Simulation summary

crystal  case  functional  remark  result
polar orthorhombic HfO2 (space group Pca2_1) with 6.25% of the cations replaced by Sc and 6.25% by P  stress-free, Hf28Sc2P2O64 SQS supercell, one configuration  hybrid DFT (HSE06)  not checked against measurements  calculated VBM–CBM gap (counting any defect levels) 5.96 eV
a bilayer of GaSe-type Ga2SSe (Se-Ga-Ga-S from the bottom) on ZrS2 in AbC AbbA stacking  sites lettered from the bottom, anions in capitals, strained to a common lattice  optB86b-vdW  not checked against measurements  calculated VBM–CBM gap 0.61 eV
bilayer of BiTeCl (Cl-Bi-Te from the bottom) on BiTeCl (Te-Bi-Cl from the bottom) in AbC AcB stacking  sites labeled bottom to top, uppercase for anions and lowercase for cations  HSE06 on r2SCAN+rVV10 geometries  not checked against measurements  calculated VBM–CBM gap 2.35 eV
HfO2 (tetragonal, P42/nmc) with 3.12% of the anions replaced by S  fully relaxed Hf32O62S2 supercell  HSE06 on r2SCAN+rVV10 geometries  not checked against measurements; the tetragonal cell is distorted, and is tetragonal only on average  calculated VBM–CBM gap (counting any defect levels) 4.88 eV
ZrSe2(1L)/Al2Se3(1L) stack (polar Al2Se3, α-In2Se3 prototype)  1×1 on 1×1, polar layer lattice-matched by strain and polarized toward ZrSe2, contact on its tetrahedral side  HSE06 on r2SCAN+rVV10 geometries  not checked against measurements  calculated VBM–CBM gap 0.33 eV
wurtzite ZnS with Mg on 41.7% of the cation sites  stress-free, one quasi-random Zn28Mg20S48 cell, lowest unconstrained path found for polarization reversal in 48 formula units  HSE06 on r2SCAN+rVV10 geometries  -  calculated VBM–CBM gap (at the transition state) 3.68 eV
polar o-HfO2 with 6.25% of the cations replaced by La and 1.56% of the O sites left vacant as compensation  (111)-oriented film at +3% epitaxial strain, biaxial, one Hf30La2O63 special quasirandom structure, uniform switching through the Pbcm phase, oxygen ions passing through the cation planes  HSE06 on r2SCAN+rVV10 geometries  -  calculated VBM–CBM gap (at the transition state) 5.12 eV
silicon-doped wurtzite Al0.75Sc0.25N (6.25% of the cation sites) with 2.08% compensating cation vacancies  (0001) film, biaxial strain ε = -2%, one quasi-random cation arrangement in an Al32Sc12Si3N48 cell  DFT-PBEsol  the same calculation in HSE06 missed its lab check  calculated VBM–CBM gap (counting any defect levels) 2.70 eV
polar Pca2₁ ZrO2 with anion-site N at 3.12% and charge-compensating O vacancies at 1.56% of the O sites  (001) thin film biaxially strained by 0%, Zr32O61N2 simulation cell  r2SCAN+rVV10  not checked against measurements  calculated VBM–CBM gap (counting any defect levels) 3.68 eV
monolayer AgGaP2Se6 with a CuInP2S6-type structure  geometry optimization started from a polar phase  r2SCAN+rVV10  not checked against measurements; it has no polar well  calculated VBM–CBM gap 1.29 eV
a parallel bilayer of GaSe in AbbA BccB stacking  at +4% biaxial strain, sites lettered from the bottom, anions in capitals  HSE06 on r2SCAN+rVV10 geometries  not checked against measurements  calculated VBM–CBM gap 1.52 eV
polar orthorhombic ZrO2 (space group Pca2_1) with 6.25% of the cations replaced by Ca and 6.25% by Mo  fully relaxed at zero stress, one Zr28Ca2Mo2O64 special quasirandom structure, uniform switching path that exchanges the polar and spacer layers  HSE06 on r2SCAN+rVV10 geometries  -  calculated VBM–CBM gap (at the transition state) 3.31 eV